Calculated properties

Crystal  Symmetry  Theory  Result
Nb1 Si1 Zr1  Pnma  DFT (r2SCAN)  zirconium 4d occupation number per atom 3.0; occupied Zr 4d band centre relative to E_F -1.72 eV; niobium 4d occupation number per atom 4.3; occupied Nb 4d band centre relative to E_F -1.76 eV; silicon 3p occupation number per atom 3.0; occupied Si 3p band centre relative to E_F -2.74 eV
Co1 Ga2 Ti6  P-62m  DFT (r2SCAN)  gallium 4p occupation number per atom 2.7; occupied Ga 4p band centre relative to E_F -2.24 eV
C1 Ga2 Nb4  Fd-3m  DFT (r2SCAN)  niobium 4d occupation number per atom 4.1; occupied Nb 4d band centre relative to E_F -2.53 eV; gallium 4s occupation number per atom 1.0; occupied Ga 4s band centre relative to E_F -7.14 eV; gallium 4p occupation number per atom 2.2; occupied Ga 4p band centre relative to E_F -2.88 eV
Ca4SiP  I41/amd  DFT (r2SCAN)  silicon 3p occupation number per atom 4.5; occupied Si 3p band centre relative to E_F -1.79 eV; phosphorus 3p occupation number per atom 4.9; occupied P 3p band centre relative to E_F -3.14 eV
Ca3 Ga2 Rh7  R-3m  DFT (r2SCAN)  rhodium 4d occupation number per atom 8.5; occupied Rh 4d band centre relative to E_F -2.29 eV; gallium 4s occupation number per atom 1.2; occupied Ga 4s band centre relative to E_F -6.93 eV; gallium 4p occupation number per atom 2.1; occupied Ga 4p band centre relative to E_F -3.45 eV
Al2 Au1 Cu6  P-1  DFT (r2SCAN)  copper 3d occupation number per atom 9.8; occupied Cu 3d band centre relative to E_F -3.31 eV; gold 5d occupation number per atom 9.6; occupied Au 5d band centre relative to E_F -5.83 eV; aluminum 3p occupation number per atom 2.7; occupied Al 3p band centre relative to E_F -4.27 eV
Sr3OsO6  P-1  DFT (r2SCAN)  osmium 5d occupation number per atom 5.0; occupied Os 5d band centre relative to E_F -5.26 eV; oxygen 2p occupation number per atom 5.1; occupied O 2p band centre relative to E_F -3.26 eV
Au1 Ga2 Pt1 Y1  P4/nmm  DFT (r2SCAN)  yttrium 4d occupation number per atom 1.9; occupied Y 4d band centre relative to E_F -2.49 eV; platinum 5d occupation number per atom 8.9; occupied Pt 5d band centre relative to E_F -3.79 eV; gold 5d occupation number per atom 9.6; occupied Au 5d band centre relative to E_F -5.09 eV
Ti4AuZnN2  P-6m2  DFT (r2SCAN)  titanium 3d occupation number per atom 2.8; occupied Ti 3d band centre relative to E_F -2.44 eV; gold 5d occupation number per atom 9.6; occupied Au 5d band centre relative to E_F -4.91 eV; zinc 3d occupation number per atom 9.9; occupied Zn 3d band centre relative to E_F -6.94 eV
Ni12 Si3 Zn1  P4/mmm  DFT (r2SCAN)  nickel 3d occupation number per atom 8.9; occupied Ni 3d band centre relative to E_F -2.14 eV; zinc 3d occupation number per atom 10; occupied Zn 3d band centre relative to E_F -7.21 eV; silicon 3p occupation number per atom 3.0; occupied Si 3p band centre relative to E_F -5.10 eV
In2 Se1 Te2  Cc  r2SCAN+rVV10  indium 5s occupation number per atom 1.1; DOS-weighted average of E − E_VBM over occupied In 5s states -5.86 eV; indium 5p occupation number per atom 1.7; tellurium 5s occupation number per atom 1.7; DOS-weighted average of E − E_VBM over occupied Te 5s states -10.81 eV; tellurium 5p occupation number per atom 4.3
Ba1 Ga12 Ge4  Im-3  DFT (r2SCAN)  germanium 4s occupation number per atom 1.3; occupied Ge 4s band centre relative to E_F -8.59 eV; germanium 4p occupation number per atom 2.9; occupied Ge 4p band centre relative to E_F -3.38 eV
C10H6Cu2N4  C2/c  r2SCAN+rVV10  copper 3d occupation number per atom 9.6; DOS-weighted average of E − E_VBM over occupied Cu 3d states -1.17 eV; carbon 2p occupation number per atom 2.6; DOS-weighted average of E − E_VBM over occupied C 2p states -5.44 eV; nitrogen 2p occupation number per atom 3.5; DOS-weighted average of E − E_VBM over occupied N 2p states -5.00 eV
Ba1 Mn1 O8 V2  C2/m  r2SCAN+U  oxygen 2p occupation number per atom 4.9; DOS-weighted average of E − E_VBM over occupied O 2p states -2.12 eV
Ba3 Br2 Si1  Immm  r2SCAN+rVV10  barium 5p occupation number per atom 5.9; occupied Ba 5p band centre relative to E_F -14.17 eV; silicon 3p occupation number per atom 4.4; occupied Si 3p band centre relative to E_F -0.61 eV; bromine 4p occupation number per atom 5.8; occupied Br 4p band centre relative to E_F -5.51 eV
SrLaCuSbO6  Pc  r2SCAN+U  lanthanum 5d occupation number per atom 1.2; DOS-weighted average of E − E_VBM over occupied La 5d states -2.61 eV; lanthanum 4f occupation number per atom 0.2; DOS-weighted average of E − E_VBM over occupied La 4f states -1.79 eV; copper 3d occupation number per atom 9.2; DOS-weighted average of E − E_VBM over occupied Cu 3d states -3.28 eV
Ga2 La5 Te2  Cmce  r2SCAN+rVV10  gallium 4p occupation number per atom 2.2; occupied Ga 4p band centre relative to E_F -1.15 eV; tellurium 5s occupation number per atom 1.6; occupied Te 5s band centre relative to E_F -12.02 eV; tellurium 5p occupation number per atom 4.4; occupied Te 5p band centre relative to E_F -3.80 eV
Cl5 K1 Tl4  Immm  r2SCAN+rVV10  potassium 3p occupation number per atom 6.0; DOS-weighted average of E − E_VBM over occupied K 3p states -12.39 eV; thallium 6s occupation number per atom 1.9; DOS-weighted average of E − E_VBM over occupied Tl 6s states -3.52 eV; thallium 6p occupation number per atom 0.8; chlorine 3p occupation number per atom 5.5
Ca1 Sb5 Sc4  Immm  r2SCAN+rVV10  scandium 3d occupation number per atom 1.8; occupied Sc 3d band centre relative to E_F -1.63 eV; antimony 5s occupation number per atom 1.6; occupied Sb 5s band centre relative to E_F -8.71 eV; antimony 5p occupation number per atom 4.1; occupied Sb 5p band centre relative to E_F -1.84 eV
Al1 Ga1 Rh2  Pmma  DFT (r2SCAN)  aluminum 3p occupation number per atom 2.0; occupied Al 3p band centre relative to E_F -4.96 eV
Cu1 Nb3 Rh4  Pmma  DFT (r2SCAN)  niobium 4d occupation number per atom 4.1; occupied Nb 4d band centre relative to E_F -2.73 eV; rhodium 4d occupation number per atom 8.3; occupied Rh 4d band centre relative to E_F -2.97 eV; copper 3d occupation number per atom 9.7; occupied Cu 3d band centre relative to E_F -3.00 eV
CdTc2O8  P-3m1  r2SCAN+rVV10  cadmium 4d occupation number per atom 9.9; DOS-weighted average of E − E_VBM over occupied Cd 4d states -5.48 eV; technetium 4d occupation number per atom 4.2; DOS-weighted average of E − E_VBM over occupied Tc 4d states -4.13 eV; oxygen 2p occupation number per atom 4.7; DOS-weighted average of E − E_VBM over occupied O 2p states -1.78 eV
Al1 Ca2 Ge3 Zn4  P-4m2  DFT (r2SCAN)  zinc 3d occupation number per atom 10; occupied Zn 3d band centre relative to E_F -8.01 eV; aluminum 3p occupation number per atom 2.8; occupied Al 3p band centre relative to E_F -3.55 eV; germanium 4s occupation number per atom 1.7; occupied Ge 4s band centre relative to E_F -9.04 eV
Al6 Rh1  Cmcm  DFT (r2SCAN)  rhodium 4d occupation number per atom 8.5; occupied Rh 4d band centre relative to E_F -4.19 eV; aluminum 3p occupation number per atom 2.1; occupied Al 3p band centre relative to E_F -4.70 eV